DFT results

DFT-r2SCAN run on Hf3C2N (P-3m1, No. 164) finished: density = 12.99 g/cm³, energy above competing phases = 7 meV/atom, cohesive energy = 7.94 eV/atom, states at Fermi level = 0.15 per eV per atom